Simulation summary

We ran MS-B86bl on tetragonal americium oxybromide (P4/nmm) (remark: doubtful) and found that its density of states within about 0.2 eV of the Fermi level is 1.663 states/eV per atom and its spin polarisation near the Fermi level is 100 %. We ran GGA-PBEsol on rhombohedral As3 B7 Sb4 (R3) ((0001) in-plane biaxial strain of -3.6%, no out-of-plane cell relaxation) and found that its hole mass (harmonic mean over directions) is 0.242 m_e and its mean in-plane stress, positive in tension is -13.52 GPa.